Calculated properties

Formula & Space group & System & Theory & Result \\
\hline
InBPSb (11-20) & P3m1 & 3.9 Å slab & PBE & nearest-neighbor distance averaged over all atoms 2.125 angstrom; film thickness t from the outermost nuclear positions 2.512 angstrom; separation of the closest pair of atoms 1.873 angstrom \\
C54 TiSi2 & Fddd & (100) surface, 3.6 Å film & PBEsol & nearest-neighbor distance averaged over all atoms 2.449 angstrom; film thickness t from the outermost nuclear positions 2.221 angstrom; separation of the closest pair of atoms 2.434 angstrom \\
MoSeTe & R3m & 2D slab, 3L & PBE+D3(BJ) & nearest-neighbor distance averaged over all atoms 2.595 angstrom; thickness between the outermost atoms 16.59 angstrom; average layer-to-layer distance 6.550 angstrom \\
VMoN$_2$ (10-10) & P-3m1 & 9.6 Å slab & PBEsol & nearest-neighbor distance averaged over all atoms 2.022 angstrom; film thickness t from the outermost nuclear positions 8.453 angstrom; separation of the closest pair of atoms 1.935 angstrom \\
PdNiSi2 & P21/m & (010) surface, 5.1 Å film & LDA & nearest-neighbor distance averaged over all atoms 2.245 angstrom; film thickness t from the outermost nuclear positions 3.297 angstrom; separation of the closest pair of atoms 2.180 angstrom \\
half-Heusler NiMnSb & F-43m & (110) surface, 8.4 Å film & PBE & nearest-neighbor distance averaged over all atoms 2.495 angstrom; film thickness t from the outermost nuclear positions 6.496 angstrom; separation of the closest pair of atoms 2.399 angstrom \\
FeAl (110) & Pm-3m & 6.1 Å slab & PBE & nearest-neighbor distance averaged over all atoms 2.486 angstrom; film thickness t from the outermost nuclear positions 4.352 angstrom; separation of the closest pair of atoms 2.472 angstrom \\
TaC & - & (11-20) film, about 8 Å thick, with W for the outermost Ta & PBEsol & nearest-neighbor distance averaged over all atoms 2.115 angstrom; thickness between the outermost atoms 5.657 angstrom; substituent–host NN distance in the slab 1.998 angstrom \\